Computed values

Task: estimate the HSE06 hybrid DFT result for Ge5S5Se in P1, #1.
Answer: calculated E_gap 0.00 eV

Q: What does mBEEF give for a neutral W vacancy defect (14-fold site) in HfTa5W6 in C2/m, #12 (periodic cell with 24 atoms)?
A: The average DOS within approximately ±0.4 eV of the Fermi level is 0.951 states/eV per atom.

Q: What does r²SCAN+SOC give for Ba substituting for K in K2HfNbO6 in Fm-3m (1 in 8)?
A: The average DOS within approximately ±0.4 eV of the Fermi level is 0.430 states/eV per atom.

Task: estimate the HSE06 hybrid DFT result for a Sb2SiZr6(10-10) slab in P-62m, #189 (13.0 Å thin film) (remark: doubtful: it includes the strain energy of another functional's geometry).
Answer: surface formation energy 1.62 J m⁻²

Q: What does SOGGA give for Ge substituting for As in a sheet of AsP (25% Ge) (remark: doubtful)?
A: The workfunction is 4.93 eV.

Q: What does GW (G0W0@r²SCAN) give for S substituting for Se (next to 1 Bi and 2 Sb) in Bi3Sb3Se2Te7 in Cm (1 in 6)?
A: The calculated largest gap near EF is 0.734 eV and the calculated ε(lowest unoccupied) − ε(highest occupied) is 0.734 eV.

Task: estimate the r2SCAN meta-GGA result for a Cd-for-Pt substitution in damiaoite (In2Pt) (sublattice concentration 1/8).
Answer: average DOS within approximately ±0.4 eV of the Fermi level 0.387 states/eV per atom

Q: What does r2SCAN meta-GGA give for neutral O in an interstitial position in Sr4Zn in I4/mmm, #139 (periodic cell with 25 atoms)?
A: The maximum host-atom displacement is 0.261 Å.

Q: What does rev-vdW-DF2 give for a Ga-for-Al substitution (8-fold site) in Al9Ru2Y3 in Immm, #71 (sublattice concentration 1/18)?
A: The average DOS within approximately ±0.4 eV of the Fermi level is 0.414 states/eV per atom.

Task: estimate the rVV10 result for ordered Mg0.5Zn0.5Sn2O3 in Cm, #8.
Answer: heat of formation -1.54 eV/atom

Q: What does r²SCAN0 give for neutral F in an interstitial position in Ba2H3I in P-3m1, #164 (periodic cell with 24 atoms)?
A: The calculated ε(lowest unoccupied) − ε(highest occupied) is 2.465 eV, the total spin magnetic moment of the cell is 1 μB and the maximum site-projected spin moment is 0.333 μB.

Task: estimate the r²SCAN+D3(BJ) result for As2O3 in C2.
Answer: hole conductivity effective mass (directional harmonic mean) 1.248 m_0

Task: estimate the GGA-PBEsol result for ordered CuAlTe0.25Se0.75S in P1, #1.
Answer: heat of formation -0.66 eV/atom

Task: estimate the SevenNet-0 (machine-learned potential) result for CGaHfTa in P-3m1, #164.
Answer: polycrystalline shear modulus in the Voigt-Reuss-Hill approximation 54.40 GPa, E_VRH 143.8 GPa, elastic constant C11 208.9 GPa, elastic constant C12 92.06 GPa, elastic constant C13 105.1 GPa and elastic constant C33 188.2 GPa

Q: What does HSE06 hybrid DFT give for the (100) surface of Pt2Ni5 in C2/m (11.9 Å film)?
A: The workfunction is 4.73 eV.

Q: What does HSE06 hybrid DFT give for the (100) face of rubidium difluoroiodate (RbIO2F2) in Pca21, #29 (8.4 Å thin film)?
A: The mean NN distance is 2.031 Å, the film thickness t from the outermost nuclear positions is 7.467 Å and the smallest interatomic separation is 1.759 Å.